Simulation summary

compound; space group; functional; volume [Å³/atom]
In3GaBi4; I-42m; LDA; 34.8